Crystal, Symmetry, Case, Method, Remark, Highest phonon wavenumber at q = 0 (without LO–TO splitting) [1/cm]
ordered Ti4FeZn0.5Cd0.5, I4/mmm, uniaxial strain ∥ [001]: -0.75%, r2SCAN, without LO-TO splitting, 346